hydroxylated α-Al2O3(0001), with 15.3 bridging OH per nm², reaction O-H* + (O)2ZrCl2* → (O)3ZrCl* + HCl (later ligand exchange; following O-H* + ZrCl4 → O-ZrCl3* + HCl and then O-H* + O-ZrCl3* → (O)2ZrCl2* + HCl; the grafted Zr is bonded to two O and one OH of the surface), 1.37 nm² cell by r²SCAN+rVV10 (remark: other bonds change too; the saddle covers only part of the step) => d(H–Cl) at the TS (bond formed) 1.32 Å, d(O–H) at the TS (bond cleaved) 1.91 Å, d(Zr–Cl) at the TS (bond cleaved) 2.97 Å, lower bound on ν‡ (imaginary mode, absolute value) 369 cm-1